According to r2SCAN meta-GGA, MoIr2Zn2 [Cmmm] has a width of the hyperbolic region of 0.00 eV and an avg. Im ε_inter for λ from 800 to 2500 nm of 36.

At the r2SCAN meta-GGA level, BaNiSi3 [Cmcm] shows a width of the hyperbolic region of 0.00 eV and an avg. Im ε_inter for λ from 800 to 2500 nm of 34.

At the r²SCAN+rVV10 level, CoNi3Te8 [C2/m] shows a width of the hyperbolic region of 0.00 eV and an avg. Im ε_inter for λ from 800 to 2500 nm of 36.

According to r2SCAN meta-GGA, Al4Ca2Pt3Rh [P-4m2] has a width of the hyperbolic region of 0.00 eV and an avg. Im ε_inter for λ from 800 to 2500 nm of 47.

At the r2SCAN meta-GGA level, CNSbZr3 [P-3m1] shows a width of the hyperbolic region of 0.00 eV and an avg. Im ε_inter for λ from 800 to 2500 nm of 42.

At the r2SCAN meta-GGA level, NiAuGa4 [P4/mmm] shows a width of the hyperbolic region of 0.00 eV and an avg. Im ε_inter for λ from 800 to 2500 nm of 34.

According to r2SCAN meta-GGA, PtRh2Zn4 [I4/mmm] has a width of the hyperbolic region of 0.00 eV and an avg. Im ε_inter for λ from 800 to 2500 nm of 26.

According to r²SCAN+rVV10, AgAuSb4 [P2/m] has a width of the hyperbolic region of 0.00 eV and an avg. Im ε_inter for λ from 800 to 2500 nm of 59.

At the r2SCAN meta-GGA level, In2MgRh3 [P4/mmm] shows a width of the hyperbolic region of 0.00 eV and an avg. Im ε_inter for λ from 800 to 2500 nm of 25.

At the r2SCAN meta-GGA level, Au3La2Sn [Pmm2] shows a width of the hyperbolic region of 0.00 eV and an avg. Im ε_inter for λ from 800 to 2500 nm of 32.

At the r2SCAN meta-GGA level, Mg4NiRh5 [P4/mmm] shows a width of the hyperbolic region of 0.00 eV and an avg. Im ε_inter for λ from 800 to 2500 nm of 35.

According to r2SCAN meta-GGA, V2FeRh3 [Cmmm] has a width of the hyperbolic region of 0.00 eV and an avg. Im ε_inter for λ from 800 to 2500 nm of 46.

According to r2SCAN meta-GGA, MnPtZr2 [P4/mmm] has a width of the hyperbolic region of 0.00 eV and an avg. Im ε_inter for λ from 800 to 2500 nm of 48.

At the r2SCAN meta-GGA level, AlGa8Zn2 [C2/m] shows a width of the hyperbolic region of 0.00 eV and an avg. Im ε_inter for λ from 800 to 2500 nm of 75.

At the r2SCAN meta-GGA level, Al2RuSc5 [Pbam] shows a width of the hyperbolic region of 0.00 eV and an avg. Im ε_inter for λ from 800 to 2500 nm of 36.

At the r2SCAN meta-GGA level, AgGa4Zn [P2/c] shows a width of the hyperbolic region of 0.00 eV and an avg. Im ε_inter for λ from 800 to 2500 nm of 80.

At the r2SCAN meta-GGA level, AlPt2SiSr [P4/nmm] shows a width of the hyperbolic region of 0.00 eV and an avg. Im ε_inter for λ from 800 to 2500 nm of 40.

At the r2SCAN meta-GGA level, LaZr8 [I4/mmm] shows a width of the hyperbolic region of 0.00 eV and an avg. Im ε_inter for λ from 800 to 2500 nm of 47.

According to r2SCAN meta-GGA, Mg8PdSn2 [Immm] has a width of the hyperbolic region of 0.00 eV and an avg. Im ε_inter for λ from 800 to 2500 nm of 34.

At the r2SCAN meta-GGA level, Ca4ZnGa [P4/mmm] shows a width of the hyperbolic region of 0.00 eV and an avg. Im ε_inter for λ from 800 to 2500 nm of 31.

According to r2SCAN meta-GGA, Ti4Ta2Mo [P-1] has a width of the hyperbolic region of 0.00 eV and an avg. Im ε_inter for λ from 800 to 2500 nm of 54.

At the r2SCAN meta-GGA level, Zr4AgZn [P4/mmm] shows a width of the hyperbolic region of 0.00 eV and an avg. Im ε_inter for λ from 800 to 2500 nm of 36.

According to r2SCAN meta-GGA, AgB2Mg2Rh5 [P4/mbm] has a width of the hyperbolic region of 0.00 eV and an avg. Im ε_inter for λ from 800 to 2500 nm of 30.

At the r2SCAN meta-GGA level, Cu4As [I4/m] shows a width of the hyperbolic region of 0.00 eV and an avg. Im ε_inter for λ from 800 to 2500 nm of 40.

At the r2SCAN meta-GGA level, HgMg2 [Pnma] shows a width of the hyperbolic region of 0.00 eV and an avg. Im ε_inter for λ from 800 to 2500 nm of 51.

According to r2SCAN meta-GGA, Al6RhRu5 [Cmmm] has a width of the hyperbolic region of 0.00 eV and an avg. Im ε_inter for λ from 800 to 2500 nm of 7.4.

At the r2SCAN meta-GGA level, PdSn [P63/mmc] shows a width of the hyperbolic region of 0.07 eV and an avg. Im ε_inter for λ from 800 to 2500 nm of 20.

At the r2SCAN meta-GGA level, Y2PtCu3 [Pmm2] shows a width of the hyperbolic region of 0.00 eV and an avg. Im ε_inter for λ from 800 to 2500 nm of 39.

At the r2SCAN meta-GGA level, ordered Ba0.5Ca0.5ZnIn [P-3m1] shows a width of the hyperbolic region of 0.00 eV and an avg. Im ε_inter for λ from 800 to 2500 nm of 23.

At the r2SCAN meta-GGA level, Ag2BiMg [P4/mmm] shows a width of the hyperbolic region of 0.00 eV and an avg. Im ε_inter for λ from 800 to 2500 nm of 26.

According to r2SCAN meta-GGA, InPt2Sc [P4/mmm] has a width of the hyperbolic region of 0.35 eV and an avg. Im ε_inter for λ from 800 to 2500 nm of 18.

According to r2SCAN meta-GGA, EuPdTl2 [Cmcm] has a width of the hyperbolic region of 0.00 eV and an avg. Im ε_inter for λ from 800 to 2500 nm of 39.